When the point defect In_Ge in PdBaGeSi₂ (space group I4mm) (1/5 substitution) is calculated with GGA-PBEsol, the D(E) averaged from about 0.4 eV below to about 0.4 eV above EF is 0.335 states/eV per atom.

When a PtCuF₆(101̄0) slab (space group R3̄) (5.8-Å-thick slab) is calculated with GGA-PBEsol, the work function Φ is 8.45 eV.

When the point defect As_Sn in Sn₄NbTa (space group I4/mcm) (1/16 substitution) is calculated with r²SCAN, the a-axis length is 6.861 Å, the c-axis length is 11.38 Å, the average bond length at the dopant site (13 nearest neighbors) is 3.276 Å and the volumetric strain based on volume per atom is -1.406 %.

When the point defect Ga_B⁰ in Ga₂BN₃ (space group Imm2) (30-atom host supercell) is calculated with r2SCAN+D3(BJ), the theoretical largest eigenvalue gap in the neighborhood of the Fermi level is 3.112 eV and the theoretical energy of the lowest unoccupied state relative to the highest occupied state is 3.112 eV.

We ran GGA-PBEsol on the (100) surface of Ca4Pd2N (space group I4/mmm) (11.7 Å film) and found that its surface formation energy is 0.66 J m-2.

When the point defect As_Al⁰ (site 2 of 4) in Al₃P₂As (space group P4̄m2) (48-atom supercell, referenced to the pure elements) is calculated with r²SCAN, the formation energy is 3.05 eV.

When a ZnTlCl₃(001) slab (space group C2/m) (4.9-Å-thick slab) is calculated with HSE, the surface formation energy is 0.03 J m-2.

We ran HSE on the point defect Zn_Al (site 3 of 4) in Al₄Ni₃Co₂Ti (space group P4mm) (1/16 substitution) and found that its D(E) averaged from about 0.4 eV below to about 0.4 eV above EF is 0.393 states/eV per atom.

We ran r²SCAN on TaNbPt2Si2 (space group Pmn21) and found that its mean interatomic distance between tantalum and its 13 nearest neighbouring atoms is 2.897 Å.

We ran rVV10 on the point defect Bi_Se (site 2 of 3) in ZrSe₃ (space group P2₁/m) (1/24 substitution) and found that its D(E) averaged from about 0.4 eV below to about 0.4 eV above EF is 0.246 states/eV per atom.

We ran optB88-vdW on Nb₂Ta₃TiGe₃ (space group R3) and found that its D(E) averaged from about 0.4 eV below to about 0.4 eV above EF is 0.566 states/eV per atom.

When the (11-20) surface of CoRhF6 (space group R-3) (5.0 Å film) is calculated with PBEsol+SOC, the theoretical energy gap is 0.00 eV.

We ran HSE on the (11-20) surface of SrMgPd4Sn2 (space group R-3m) (6.8 Å film) and found that its theoretical energy gap is 0.00 eV.

When GaInPd₉Ta (space group I4/mmm) is calculated with r²SCAN, the formation energy per atom is -0.50 eV/atom.

When TiZr₃Hf₃N₈ (space group R3̄m) is calculated with LDA, the D(E) averaged from about 0.4 eV below to about 0.4 eV above EF is 0.240 states/eV per atom.

We ran LDA on ZnCaAsCl (space group R3̄m) and found that its harmonic mean of the directional hole effective masses is 0.301 m_e, its Hill-averaged shear modulus GH is 25.76 GPa, its Hill-averaged Young's modulus is 64.95 GPa, its elastic stiffness coefficient c11 is 104.7 GPa and its elastic stiffness coefficient c12 is 37.25 GPa.

When a neutral Ag-on-Sn antisite (site 2 of 3) in La2AgAu3Sn4 (space group P-4m2) (30-atom cell) is calculated with GGA-PBEsol, the D(E) averaged from about 0.4 eV below to about 0.4 eV above EF is 0.387 states/eV per atom.

When the point defect Oᵢ⁰ in GaNiTlF₆ (space group P312) (27-atom host supercell) is calculated with DD-r2SCANH, the theoretical largest eigenvalue gap in the neighborhood of the Fermi level is 8.112 eV, the theoretical energy of the lowest unoccupied state relative to the highest occupied state is 8.112 eV, the M_tot per cell is 6 μ_B and the largest atomic spin magnetic moment is 1.851 μ_B.

We ran r²SCAN on Co₃FeB₄ (space group Cmc2₁) (remark: doubtful: it includes the strain energy of another functional's geometry) and found that its formation energy referenced to the Pnma phases of FeB and CoB is 33.05 meV atom⁻¹.

When Ga₃Ag₂Ba (space group P6/mmm) is calculated with HSE12s, the theoretical energy gap is 0.00 eV.

We ran r²SCAN on the point defect Zrᵢ⁰ in ZrLaGe (space group P4/nmm) (24-atom host supercell) and found that its D(E) averaged from about 0.4 eV below to about 0.4 eV above EF is 0.903 states/eV per atom.

We ran r²SCAN on Mo₅WNb₆ (space group Immm) and found that its volume is 16.7 A^3/atom.

We ran HISS on a Ni₃Cs₂S₄(110) slab (space group Fmmm) (7.6-Å-thick slab) and found that its magnetization M is 0.15 Bohr magnetons per atom.

When a Bi₂HgSn₂(100) slab (space group P1̄) (17.6-Å-thick slab) is calculated with LDA, the D(E) averaged from about 0.2 eV below to about 0.2 eV above EF is 0.489 states/eV per atom.

When V₂MnBaLi₂O₈ (space group P3̄) is calculated with GGA-PBEsol (remark: doubtful), the theoretical largest eigenvalue gap in the neighborhood of the Fermi level is 1.165 eV.

We ran GGA-PBEsol on the point defect V_Cu⁰ (site 1 of 2) in Cu₆Mg₆Ca (space group C2/m) (26-atom host supercell) and found that its D(E) averaged from about 0.4 eV below to about 0.4 eV above EF is 0.413 states/eV per atom.

When a MoTaO₄(110) slab (space group I4₁md) (9.7-Å-thick slab) is calculated with r²SCAN, the work function Φ is 5.16 eV.

When the point defect Si_Fe in epsilon-Fe (1/36 substitution) is calculated with GGA-PBEsol (remark: doubtful), the a-axis length is 2.432 Å, the c-axis length is 3.872 Å, the average bond length at the dopant site (12 nearest neighbors) is 2.442 Å and the volumetric strain based on volume per atom is 1.094 %.

We ran HSE on the point defect Te_As in chalcopyrite SnCdAs₂ (1/20 substitution) (remark: doubtful) and found that its theoretical energy of the lowest unoccupied state relative to the highest occupied state is 0.000 eV.

When a (100) slab of Pd₈MnV₂ (around 13 Å in thickness, indices relative to the ordered structure's axes) is calculated with r²SCAN (remark: doubtful), the work function Φ is 4.08 eV.

We ran r2SCAN+rVV10 on the (001) surface of MnSbSe2Br (space group Pnma) (12.7 Å film) (remark: not the ground state) and found that its electron affinity is 4.34 eV.

We ran GGA-PBEsol on a (100) slab of CrP (≈9 Å thick, Cr → V substitution at the outermost Cr sites) and found that its magnetization M is 0.24 Bohr magnetons per atom.